Task: estimate the EAM (force field) result for FeCoPt2 (R3m).
Answer: energy relative to the Cmmm structure 147.1 meV/atom

Q: What does DFT-PBE give for the tantalum tungsten sulfide TaWS4 (P-3m1, No. 164) (biaxial ε∥ = +1.2%, (0001) plane)?
A: The theoretical band gap is 0.0 eV.

Task: estimate the PET-OMat-S (machine-learned potential) result for pyrite-type RuS2 (biaxial ε∥ = +1.5%, (001) plane).
Answer: energy relative to the unstrained cell 8.845 meV/atom and mean in-plane stress, positive in tension 6.128 GPa

Q: What does DFT-PBEsol give for an ultrathin sheet of molybdenum telluride MoTe2 (uniaxially strained in-plane by +0.8%, normal to a shortest lattice vector)?
A: The electron affinity is 3.8 eV.

Task: estimate the DFT-PBEsol result for the gallium scandium aluminum oxide GaScAl2O6 (R3, No. 146) (biaxial ε∥ = -2.25%, (0001) plane).
Answer: electron effective mass 0.46 m_e

Measurements on Mg3Sb2 (P-3m1) find a formation enthalpy of -71.7 kcal/mol (298 K).
Q: What does PBE+D3 give for the magnesium antimonide Mg3Sb2 (Pn-3m, No. 224)?
A: The formation energy is -0.2 eV/atom.

Q: What does DFT-PBE give for SbGaAlP3 (Imm2)?
A: The theoretical band gap is 0.0 eV.

Task: estimate the GW (G0W0@PBE) result for AgHF2 (R-3m, No. 166).
Answer: theoretical smallest direct gap 4.593 eV

Task: estimate the PET-MAD-S 1.6 (machine-learned potential) result for the lanthanum silicide La5Si3 (I4/mcm, No. 140) ([100]–[001] shear strain: +2.4%).
Answer: energy relative to the unstrained cell 1.427 meV/atom and shear stress 0.678 GPa

Task: estimate the DFT-PBE result for GaBP2 (R3m) (-1.6% biaxial strain in the (0001) plane) (remark: without LO-TO splitting).
Answer: highest zone-center phonon 713 cm-1

Task: estimate the DFT-r2SCAN result for SnFCl (P4/nmm, No. 129) (remark: without LO-TO splitting).
Answer: highest zone-center phonon 290 cm-1

Q: What does DFT-PBEsol give for KH2PO3S (Cm, No. 8) (biaxial ε∥ = +3%, (100) plane) (remark: without LO-TO splitting)?
A: The highest zone-center phonon is 2337 cm-1.